DFT results

H1 Hf1 I1 Te1 (space group #160) by HSE06+D3 => calculated Eg^dir 2.670 eV, harmonic mean of the directional hole effective masses 0.560 m0
MgCdHg2Se4 (space group I-42m), +3% biaxial strain in the (110) plane, other dimensions held by HSE06 => calculated Eg^dir 0.881 eV, elastic strain energy 16.61 meV per atom, direction-averaged in-plane stress σip (positive for tension) 2.991 GPa
Cs2 F6 Li1 Rh1 (space group #164), -1% uniaxial strain along [11-20] by HSE06 => calculated Eg^dir 4.801 eV
Cl5 S1 Tl2 V1 (space group #107), on the lattice of Tl2TaSCl5 by BLYP => calculated Eg^dir 0.789 eV